Simulation summary

WNbCo6 (P4/mmm) / PET-OMat-S (machine-learned potential) / volume: 11.8 Å³/atom
monoclinic S4 Se2 Sn3 (No. 8), -1.5% (001) biaxial strain / PBE+D3(BJ) / computed minimum direct band gap: 0.966 eV